Calculated properties

1. intermetallic Ti₆Rh₇Al₁₆ (Fm3̄m): r2SCAN-L D(E) averaged from about 0.4 eV below to about 0.4 eV above EF 0.561 states/eV per atom
2. Ir3Co4 (I4/mmm), (101) surface, 7.9 Å film: PET-OMat-S (machine-learned potential) surface energy σ 2.5 J m⁻²
3. MgSO4 (Pmn21), neutral O vacancy (site 3 of 3), 24-atom cell, from the pure elements: HSE06 hybrid DFT defect formation enthalpy ΔHf 3.5 eV
4. TiTaCo3Cu (R3m), Mn substituting for Ti, 1 in 4: r2SCAN meta-GGA D(E) averaged from about 0.4 eV below to about 0.4 eV above EF 1.002 states/eV per atom, spin polarisation near the Fermi level -17.41 %, net magnetic moment of the simulation cell (spin only) 13.97 Bohr magnetons, max. atomic spin moment ms 3.509 Bohr magnetons
5. Hf₂Zr₂S₇Se (Cm), sheet, number of layers: 1: rev-vdW-DF2 electron affinity (EA) 5.4 eV
6. Ba₃Zr₂TiO₉ (barium zirconium titanium oxide) (P3̄m1), neutral Baᵢ, 30-atom supercell, referenced to the pure elements: DFT-LDA (remark: doubtful: it includes the strain energy of another functional's geometry) defect formation enthalpy ΔHf 5.8 eV
7. TaWMo2 (P4/mmm), (110) surface, 6.7 Å film: r2SCAN+SOC (remark: doubtful) D(E) averaged from about 0.2 eV below to about 0.2 eV above EF 0.969 states/eV per atom
8. alpha-germanium selenide, Pt_{Ge}, Pt doping level: 25%: HSE06 hybrid DFT calculated gap between the highest occupied and lowest unoccupied levels 0.000 eV
9. Cd₂Zn₄S₅Te (P3): HSE06 hybrid DFT volume 23 A^3/atom
10. LiSnBr₃ (lithium tin bromide) (P2₁/m), (010) surface plane, 8.6-Å-thick slab: HISS calculated direct band gap 4.291 eV
11. La₄Al₃O₁₀ (lanthanum aluminum oxide) (I4/mmm): r2SCAN meta-GGA D(E) averaged from about 0.4 eV below to about 0.4 eV above EF 0.153 states/eV per atom
12. intermetallic Co₃Ni₃Cu₄ (P3m1): MACE-MPA-0 (machine-learned potential) Voigt–Reuss–Hill shear modulus 70.35 GPa, E_Hill 185.1 GPa, stiffness matrix element C11 282.7 GPa, stiffness matrix element C12 139.4 GPa, stiffness matrix element C13 88.22 GPa, stiffness matrix element C33 307.1 GPa
13. SrMgAlSi₃ (strontium magnesium aluminum silicide) (P3m1): WC D(E) averaged from about 0.4 eV below to about 0.4 eV above EF 0.376 states/eV per atom
14. Cu₂CdSiS₂Te₂ (C2), As_{Te}, 1 in every 8 substituted: vdW-DF2 (remark: doubtful: it includes the strain energy of another functional's geometry) substitution energy E_sub 0.6 eV
15. intermetallic Mn₄CuAl₅ (P4/mmm), (110) surface plane, 7.8-Å-thick slab: DFT (PBEsol) surface energy σ 2.0 J m⁻²
16. Hf₄PtSe₆Te₄ (P3m1), P_{Te} (site 4 of 4), P doping level: 8.33%: DFT-LDA D(E) averaged from about 0.4 eV below to about 0.4 eV above EF 0.216 states/eV per atom
17. intermetallic MgCo₅Ga₄ (P4/mmm), (110) surface plane, 4.1-Å-thick slab: r2SCAN meta-GGA (remark: doubtful) work function φ 4.3 eV
18. Ag₂SnTe₃ (silver tin telluride) (Cmc2₁): r2SCAN meta-GGA (remark: doubtful: the gap is so narrow that the bands may be inverted) CBM effective mass 0.05 m_e
19. intermetallic RuCoNi₂ (R3̄m): PBEsol+DMFT largest persistent d-electron local moment in the paramagnet 0.984 Bohr magnetons, instantaneous d-shell moment (maximum over sites) 1.680 Bohr magnetons, quasiparticle mass enhancement 2.296
20. ilmenite-type MgGeO3 (R-3), Mo substituting for Mg, 1 in 8: BLYP net magnetic moment of the simulation cell (spin only) 2.074 Bohr magnetons, max. atomic spin moment ms 1.759 Bohr magnetons
21. Ti₂MoGe₆ (titanium molybdenum germanide) (C222), (001) surface plane, 6.7-Å-thick slab: rMS-RPBEl calculated band-gap energy 0.0 eV
22. V6Ge2P (P31m), neutral V vacancy (14-fold site), 27-atom cell, from the pure elements: r2SCAN+D3(BJ) defect formation enthalpy ΔHf 1.5 eV
23. LaC₈ (lanthanum carbide) (P6/mmm), (101̄1) surface plane, 9.5-Å-thick slab: r2SCAN meta-GGA D(E) averaged from about 0.2 eV below to about 0.2 eV above EF 0.238 states/eV per atom
24. Ca₄Co₄BC₃ (I4mm): DFT (PBEsol) D(E) averaged from about 0.4 eV below to about 0.4 eV above EF 0.487 states/eV per atom, enthalpy of mixing ΔH_mix from the P4/nmm end members CaCoC and CaCoB 3.158 meV/atom
25. BaZrF6 (Cmme), (110) surface, 6.3 Å film: HSE06 hybrid DFT calculated band-gap energy 8.5 eV
26. CaPtAl (P4/nmm): MACE-MPA-0 (machine-learned potential) Voigt–Reuss–Hill shear modulus 28.24 GPa, E_Hill 73.37 GPa, stiffness matrix element C11 88.86 GPa, stiffness matrix element C12 38.75 GPa, stiffness matrix element C13 50.40 GPa, stiffness matrix element C33 93.63 GPa
27. intermetallic Pd₃AuZn₄ (P4/mmm), (110) surface plane, 10.2-Å-thick slab: HSE06 hybrid DFT (remark: doubtful) D(E) averaged from about 0.2 eV below to about 0.2 eV above EF 0.261 states/eV per atom
28. YLuO3 (Pnma): OFR2 median photon energy hν for optical transitions 8.477 eV
29. intermetallic SrPd₂ZnAl (I4̄m2): r2SCAN+D3(BJ)-ATM E_f -0.6 eV/atom
30. KCNSe (P2₁/c): B1WC calculated largest energy gap near the Fermi level 4.781 eV, calculated gap between the highest occupied and lowest unoccupied levels 4.781 eV
31. Ta₆Fe₇ μ phase, (101̄1) surface plane, 8.2-Å-thick slab: PBEsol+DMFT largest persistent d-electron local moment in the paramagnet 1.978 Bohr magnetons, instantaneous d-shell moment (maximum over sites) 2.460 Bohr magnetons, quasiparticle mass enhancement 2.332
32. Mg₂ZnCd₂HgTe₆ (Cm): PET-OMat-S+D3(BJ) (machine-learned potential) E_f -0.5 eV/atom